PbRuF6 (R-3) (on the lattice of PbMnF6) was studied in r²SCAN (remark: doubtful: the run may have ended in a false, metastable or unconverged electronic or spin state), where its density of electronic states g(E) within roughly 0.2 eV on either side of the Fermi level equals 0.600 states/eV per atom and its DOS spin polarization near EF equals -100 %.
GaBa₂SbO₆ (Fm3̄m) was studied in LDA, where its conduction-band effective mass equals 0.13 m0.
Al5N2Sb2P (Cm) was studied in r²SCAN, where its average distance from P to its 4 nearest neighbors equals 2.376 Å and its average distance from Sb to its 4 nearest neighbors equals 2.628 Å.
Cs2HfBr6 (P-3m1) was studied in r²SCAN, where its E − E(Fm3̄m) equals 18.94 meV/atom.
ZnRhLa₂C (P4/mmm) was studied in PET-MAD-S 1.6 (machine-learned potential), where its elastic constant C44 equals 21.50 GPa, its Hill-averaged Poisson ratio equals 0.338, its polycrystalline P-wave velocity equals 4.425 km s⁻¹, its speed of sound (shear waves, polycrystal) equals 2.191 km s⁻¹ and its Debye characteristic temperature from elastic data equals 260.6 K.
Within r²SCAN, GaZnCd₄ (P4/mmm) is found to have an E_form of 0.09 eV atom⁻¹.
Within mBEEF, AlGa₂N₃ (Imm2) (under biaxial strain of +1% in the (001) plane) is found to have a volume per atom of 11.1 Å³/atom.
ordered InAs₀.₂₅Sb₀.₇₅ (Pmm2) (under biaxial strain of -1% in the (001) plane) was studied in PET-OMat-S (machine-learned potential), where its lowest Γ-point phonon frequency excluding acoustic modes (imaginary reported as negative) equals 30.72 cm^-1.
LaBaNaBr₆ (P3) was studied in HSE06, where its theoretical direct gap Eg,dir equals 5.150 eV.
Within PET-OMAD-S (machine-learned potential), AlInScN₃ (P3m1) (at a pressure of 4 GPa) is found to have a directionally averaged lattice thermal conductivity κL at 300 K of 10.82 W m-1 K-1, an in-plane (⊥ c) lattice thermal conductivity at 300 K of 11.25 W m-1 K-1, a lattice thermal conductivity parallel to c (300 K) of 9.963 W m-1 K-1 and a lattice thermal conductivity (κxx + κyy + κzz)/3 at 300 K with one isotope per element of 10.83 W m-1 K-1.
Within HISS, AlCuRhPt (P4₂/mmc) is found to have a theoretical band gap Eg of 0.00 eV.
Within PET-OMat-S (machine-learned potential), L12 AlCu₃ is found to have an E_form of -0.18 eV atom⁻¹. In experiments on AlCu3 (phase not stated), the formation enthalpy is -16.8 kcal/mol (298 K).
Within PBEsol, Sr3CaO4 (Cmmm) is found to have a volume per atom of 16.0 Å³/atom.
Within r²SCAN, Al₅N₂P₂Sb (R3m) (cell parameters taken from Ga₅N₂P₂Sb) (remark: without LO-TO splitting) is found to have a highest Γ-point phonon frequency of 713 cm^-1.
Within PBEsol, YAP (AlYO₃) (under biaxial strain of -0.8% in the (001) plane) (remark: without LO-TO splitting) is found to have a highest Γ-point phonon frequency of 730 cm^-1.
ordered Cd₀.₅Hg₀.₅Se (Cm) was studied in r²SCAN, where its shortest Cd–neighbor distance in the first coordination shell equals 2.655 Å and its maximum distance from Cd to its first-shell neighbors equals 2.663 Å.